Calculated properties

With r²SCAN+rVV10, we obtain for CO2(ads) on a-HfO2, OH site density 6.7 /nm² (non-dissociative adsorption, θ = 0.84 nm⁻²) (remark: one small patch, and a learned potential made the glass; at best metastable, as a reacted form is lower in r2SCAN+rVV10) a surface deformation energy of 0.01 eV, an adsorbate strain energy (distortion/interaction analysis) of 0.01 eV, an adsorbate-surface interaction energy E_int at the adsorbed geometry of -0.51 eV, an Ec^nl contribution to E_ads of -0.20 eV, a change in zero-point vibrational energy on adsorption of 0.02 eV and a maximum harmonic frequency of the adsorbate of 2400 1/cm. Calculations on HI on a β-Si3N4(0001) substrate with NH2 and NH areal densities of 6.0 and 6.0 nm⁻², respectively (non-dissociative adsorption, θ = 0.67 nm⁻²) with r²SCAN+rVV10 (remark: at best metastable, as a reacted form is lower in r2SCAN+rVV10) yield a surface deformation energy of 0.02 eV, an adsorbate strain energy (distortion/interaction analysis) of 0.00 eV, an adsorbate-surface interaction energy E_int at the adsorbed geometry of -0.29 eV, an Ec^nl contribution to E_ads of -0.14 eV, a change in zero-point vibrational energy on adsorption of 0.03 eV and a maximum harmonic frequency of the adsorbate of 2259 1/cm. Calculations on SF6 adsorbed on a bare anatase TiO2(101) slab (non-dissociative adsorption, θ = 0.86 nm⁻²) with r²SCAN+rVV10 yield a surface deformation energy of 0.01 eV, an adsorbate strain energy (distortion/interaction analysis) of 0.02 eV, an adsorbate-surface interaction energy E_int at the adsorbed geometry of -0.39 eV and an Ec^nl contribution to E_ads of -0.23 eV. Calculations on hexafluoroacetylacetone (enol) adsorbed on fluorinated wurtzite ZnO(10-10), with 11.9 F per nm² (non-dissociative adsorption, θ = 0.75 nm⁻²) with r²SCAN+rVV10 (remark: the surface is metastable, as it has a lower form; at best metastable, as a reacted form is lower in r2SCAN+rVV10; a bond of the surface opens) yield a surface deformation energy of 0.49 eV, an adsorbate strain energy (distortion/interaction analysis) of 0.10 eV, an adsorbate-surface interaction energy E_int at the adsorbed geometry of -1.59 eV and an Ec^nl contribution to E_ads of -0.39 eV.